1. amorphous Al2O3 with 7.2 OH/nm², reaction Si3H8 → SiH(SiH3)2* + H*, 1.11 nm² cell, gas at 10 Pa: transition-state theory on r2SCAN+rVV10 (remark: this method missed its lab check on sticking probabilities; a higher saddle may lie on the way; includes a surface proton's move; one patch of a glass that a learned potential made; the slab has a lower form; with estimated vibrations) log10(A / s⁻¹) for the reaction from the adsorbed state at 250 °C 11.4, log10 of the first-order rate constant for reaction of the adsorbed species, in s⁻¹, at 250 °C -2.6
2. amorphous multicomponent oxide with In, Ga and Zn cations in a mole ratio of 2:2:1, In atom (bonded to 5 O; 2.48 Å from the defect) at interstitial H (charge -1; as a hydroxyl; nearest metals Zn at 2.4 Å, Ga at 2.5 Å, In at 2.5 Å, In at 3.0 Å and Ga at 3.2 Å): r2SCAN (remark: such values missed their lab check, which had only other elements; a learned potential made the glass; it may ionize in a larger cell; metals trap two of the electrons, and in HSE06 such forms are almost never as stable as charge +1) C_Q (e²qQ/h) of ¹¹⁵In -161 MHz, electric field gradient asymmetry parameter 0.78
3. isolated Mo adatom on a pseudomorphic Cu monolayer on Ir(111): r2SCAN+rVV10 (remark: the adatom is metastable, as it's lower once it enters or rearranges the surface; it's partly embedded in the top layer; the added element's arrangement is assumed) distance to the closest Ir atom at the energetically most favorable site 2.27 Å, h_ad at the global-minimum site (zero at the clean surface's outermost atom) 0.20 Å, net Bader charge at the lowest-energy adsorption site 0.74 e, abs(μ_spin) on the adatom (Hirshfeld, lowest site) 0.00 Bohr magnetons
4. SiO2(101) surface (α-cristobalite) bearing 4.9 OH/nm² as single silanols, reaction O-Zr(C5H5)(NMe2)2* + H → O-Zr(C5H5)(NMe2)* + HNMe2 (ligand's removal by a hydrogen atom; following O-H* + ZrCp(NMe2)3 → O-Zr(C5H5)(NMe2)2* + HNMe2; the grafted Zr is bonded to one O of the surface), 1.63 nm² cell: ωB97M-V//r2SCAN+rVV10 (remark: not checked against measurements) apparent barrier referenced to separated reactants -0.26 eV
5. bixbyite indium sesquioxide, substitutional C on the O site, charge +2, atom: O with 1 C at 1.28 Å and 2 In at 2.34 to 2.39 Å, 1.3 Å from the defect: r2SCAN net Bader charge on O in the ground state -1.27 e, defect-induced change in the Bader charge on oxygen 0.02 e
6. 4L-MoS2 in the AbA-BcB-AbA-BcB configuration, sites lettered from the bottom, anions in capitals: rev-vdW-DF2 with spin-orbit coupling (remark: not checked against measurements) zone-center VBM energy with the top-side vacuum level set to zero -5.572 eV, layer-projected weight of the valence band maximum (VBM) on layer 1 from the bottom 11 %, layer-projected weight of the valence band maximum (VBM) on layer 2 from the bottom 44 %, layer-projected weight of the valence band maximum (VBM) on layer 3 from the bottom 36 %, layer-projected weight of the valence band maximum (VBM) on layer 4 from the bottom 9 %, conduction band edge at a fraction 0.56 of the path from Γ to K with respect to the vacuum level above the slab -4.609 eV
7. baddeleyite-type hafnium dioxide, substitutional W on the Hf site complexed with substitutional C on the O site, charge 0, at a 3-fold site of O, C1 symmetry, local vibrational mode: the only one, mainly a stretch of W-C: HSE06 at r2SCAN's lattice (remark: its lab check passed, but had no case like this) harmonic vibrational wavenumber 1145 cm-1
8. isolated Ni atom on free-standing monolayer 1H-MoS2 containing a tilt grain boundary of misorientation angle 21.8° made of 5- and 7-membered rings with Mo-Mo homoelemental bonds: rev-vdW-DF2 on r2SCAN+rVV10 geometries (remark: not checked against measurements; assumes that the spin changes freely; leaving the opening costs more) activation energy for penetration of the sheet from the site where it lands 1.08 eV
9. O vacancy with 2 added H atoms near the amorphous Al2O3/amorphous InGaZn4O7 interface, 0.7 Å into the amorphous Al2O3 from interface 1: TASK (remark: one site in one model; one charge is only metastable; includes a wider rearrangement of the stack; the same calculation in HSE06 missed its lab check) E_t − E_v (+2/+1), a-InGaZn4O7 5.35 eV, E_t − E_v (+2/0), a-InGaZn4O7 2.43 eV
10. ruthenium metal [#194], substitutional S: PBEsol + defect scattering theory average residual resistivity per at.% over crystal directions, dilute limit 9.49 μΩ cm per at.%
11. CuAl2 [I4/mcm], F-O pair (interstitial F and interstitial O), θ phase structure, 96-site supercell, 4.47 Å apart, sharing no host neighbours, F beside 2 Al, O beside 4 Al: RPBE on rescaled r2SCAN geometries (remark: not checked against measurements) binding energy (positive for attraction) 0.021 eV
12. the gas-phase reaction MoOF4 + SiH3OSiOSiH3 → MoO(SiF(OSiH3)2)F3, second reactant: a molecular model of a twofold Si, which is a silylene; surface modeled: silica: r2SCAN-D4//ωB97X-D3(BJ) (remark: not checked against measurements) Δ_rH(298 K) -199.7 kJ/mol
13. β-silicon nitride, substitutional Au on the Si site, charge -3, Au relaxed off the site, no free-carrier scattering, 1e20 defects/cm³: HSE06 (partly with r2SCAN force constants) + T-matrix and Boltzmann transport (remark: the same calculation in r2SCAN missed its lab check on dopants that give free carriers; the defect's scattering is probably a little low; this method makes the pure crystal's conductivity far too high) average inverse relaxation time for phonon-defect scattering at 2 THz (force-constant change ΔK only) 1.9 ns⁻¹, average inverse relaxation time for phonon-defect scattering at 3 THz (force-constant change ΔK only) 32 ns⁻¹, average inverse relaxation time for phonon-defect scattering at 4 THz (force-constant change ΔK only) 120 ns⁻¹, average inverse relaxation time for phonon-defect scattering at 6 THz (force-constant change ΔK only) 260 ns⁻¹, average inverse relaxation time for phonon-defect scattering at 8 THz (force-constant change ΔK only) 250 ns⁻¹, average inverse relaxation time for phonon-defect scattering at 12 THz (force-constant change ΔK only) 210 ns⁻¹
14. vacuum-separated ZrO2 (001) slab containing 2 cation layers and constructed from the monoclinic structure (space group P21/c), with 2 H2O taken up on each face per 27 Å² cell: LDA on r2SCAN+rVV10 geometries (remark: not checked against measurements; sensitive to the arrangement of H) absolute difference in E_vac between the top and bottom surfaces 0.00 eV
15. Al–I bond cleavage in Al(CH3CH(CH2)CH3)I2* yielding Al(CH3CH(CH2)CH3)I* and I* on the Al/Sc termination of Al3Sc(111): rev-vdW-DF2 (remark: this method missed its lab check) activation energy from the adsorbed reactant 0.09 eV, energy of the activated complex relative to the reactant in the gas phase -2.36 eV
16. SiGe (F-43m) with Ga on 3.7% of the Si sites (8.7×10²⁰ cm⁻³), ordered alloy, periodic array of neutral dopants, at the undoped r2SCAN lattice: r2SCAN (remark: not checked against measurements) (E_VBM − E_F)_SOC − (E_VBM − E_F)_noSOC for the rigid-band pristine host with the same number of holes 0.055 eV